{"compound": "alpha-MoO3", "space_group": "Pnma", "system": "Se on O's site, on the 4c site with 1 Mo neighbours at a mean 1.67 Å", "method": "r2SCAN+rVV10", "QTAIM charge of the Se atom with the defect in the +6 charge state [e]": 2.18, "QTAIM charge of the Se atom with the defect in the +4 charge state [e]": 1.23, "QTAIM charge of the Se atom with the defect in the +2 charge state [e]": 0.57, "QTAIM charge of the Se atom with the defect in the 0 charge state [e]": -0.10}